- H-passivated Si(100)-2×1 with each dimer atom bonded to one H, MoCl5 adsorbed on a full inhibitor layer of butylphosphonic acid (bound by BuPO3H2 + H* → PC4H10O3* + H2; 5.1 per nm²), less one molecule per cell,, 1.18 nm² periodic slab model: transition-state theory on optB88-vdW//r2SCAN+rVV10 (remark: not checked against measurements; with estimated vibrations) Arrhenius activation energy of molecular desorption at 400 °C 0.74 eV, common logarithm of k_des in s⁻¹ for the molecularly adsorbed species leaving intact at 250 °C 9.4, common logarithm of k_des in s⁻¹ for the molecularly adsorbed species leaving intact at 400 °C 11.0, common logarithm of k_des in s⁻¹ for the molecularly adsorbed species leaving intact at 550 °C 12.0
- molecular N2 interstitial defect in amorphous GaZnO (Ga/Zn = 1/5), at the edge of a void, where it stays intact as N2 at net charge 0, one N attached to Zn at 2.44 Å and the other with no metal neighbor, electron chemical potential at the CBM, N2 gas reservoir: r2SCAN (remark: a learned potential made the glass; not checked against measurements; without dispersion; one site in one model) formation energy in charge state 0 0.69 eV
- non-crystalline HfO2 with 6.7 surface OH groups per square nanometer, reaction BuNH2 → C4H10N* + H* (by N-H scission; BuNH2 = butylamine), 1.19 nm² periodic slab model: r2SCAN+rVV10 (remark: one patch of a glass that a learned potential made) Bader charge of the reacting Hf atom at the transition state 2.71 e, Bader charge of the reacting O atom at the transition state -1.26 e, Bader charge of the reacting N atom at the transition state -1.31 e, Bader charge of the reacting H atom at the transition state 0.60 e
- amorphous In-Ga-Zn-O (In:Ga:Zn = 1:2:1), O atom (bonded to 2 Ga and 1 Zn; 2.92 Å from the defect) at an O vacancy (charge 0; the missing O was bonded to 3 Ga; nearest metals Ga at 1.6 Å, Ga at 1.8 Å, Ga at 2.4 Å, Zn at 2.7 Å and Ga at 3.5 Å): r2SCAN (remark: not checked against measurements; a learned potential made the glass; with the core hole its sign may differ) initial-state O 1s core-level shift (CLS) from the mean O binding energy in the defect-free film 0.01 eV, initial-state oxygen 1s core-electron binding energy minus that of the same atom without the defect 0.23 eV
- dissociative attachment process e + CF3CH2CF3 → F + CF3CH2CF2⁻ in the gas phase, parent molecule: 1,1,1,3,3,3-hexafluoropropane: B2GP-PLYP-D3(BJ)//ωB97X-D3(BJ) (remark: not checked against measurements) thermochemical threshold at 0 K 3.99 eV
- low-density a-InGaZnO4 (ρ = 5.24 g/cm³), O atom (bonded to 1 Ga and 2 Zn; 3.12 Å from the defect) at an O vacancy holding one H (charge -1; as H on metal; the missing O was bonded to 1 In and 2 Zn; nearest metals Zn at 1.9 Å, In at 2.4 Å, Zn at 2.8 Å, Ga at 3.2 Å and Ga at 3.4 Å): HSE06 on r2SCAN geometries (remark: such values missed their lab check; a learned potential made the glass; metals trap two of the electrons, and in HSE06 such forms are almost never as stable as charge +1) electric quadrupole coupling constant C_Q of the O-17 nucleus 5.67 MHz
- Sn-doped anatase TiO2 (1 Sn replacing Ti per 16 f.u.), P-4m2 symmetry, no external stress, undistorted anatase cell axes, a ≤ b: r2SCAN+rVV10 (remark: this method missed its lab check) soft-mode frequency (E ∥ a) 243 cm⁻¹, polar soft-mode frequency ωSM along b 243 cm⁻¹, soft-mode frequency along the c axis 329 cm⁻¹, fraction of the a-axis ionic permittivity due to the soft mode 0.64, fraction of the b-axis ionic permittivity due to the soft mode 0.64, c-axis soft-mode contribution normalized to the c-axis ionic dielectric constant 0.69
- the aqueous cleavage of the Si-Si bond of SiH2(OH)-SiH2OH (a cluster model of silicon) by HF, 3 further explicit waters, etchant at 1 mol/L, associative path: PBE0-D3(BJ)/SMD//B3LYP-D4 (remark: this method missed its lab check) G_rel of the reactant complex (RC) at 25 °C, with the infinitely separated reactants set to zero 9.9 kJ/mol, relative Gibbs energy of TS1 (Si-F formation, 25 °C, separated reactants taken as zero) 52.2 kJ/mol, Gibbs free energy at 25 °C of adduct intermediate Int1 referenced to the infinitely separated reactants 45.1 kJ/mol, G_rel of the second TS (Si–Si bond rupture, 25 °C, zero at the isolated reactants) 74.8 kJ/mol, ΔG of the second intermediate vs. separated reactants (bond broken, new group bound to the center, 25 °C) 57.9 kJ/mol, Gibbs energy ΔG of transition state 3 (involving 4 hydrogen transfers) at 25 °C referenced to the reactants at infinite separation 65.6 kJ/mol